{"compound": "monoclinic Cd3 S2 Te1", "space_group": "#8", "system": "+4.5% (001) biaxial strain", "method": "PBEsol", "hole eff. mass (directional harmonic avg.) [m_0]": 0.464, "average in-plane stress (tensile positive) [GPa]": 3.610}
{"compound": "monoclinic Ge4 Pd1 Pt6 Ru1", "space_group": "#6", "method": "SevenNet-0 (machine-learned potential)", "bulk modulus [GPa]": 163}